DFT results

- 3C-SiC (F-43m, #216), C_Si-H_i complex, 3C polytype, charge 0, spin 1/2, about C3v symmetry, nucleus: C with 4 Si at 1.88 to 1.89 Å, 5.07 Å from the atom with the most spin: r²SCAN on HSE06 geometries (remark: in a test radical the isotropic part was over 25% off the all-electron value) isotropic ¹³C hyperfine coupling a 8.18 MHz, axial ¹³C hyperfine coupling b (A∥ = a + 2b) 0.15 MHz